DFT results

HISS run on Nb2Pd (I4/mcm) finished: theoretical VBM–CBM gap = 0.00 eV
PBEsol run on Sc2ZnO4 (R3m) finished: compression modulus = 163 GPa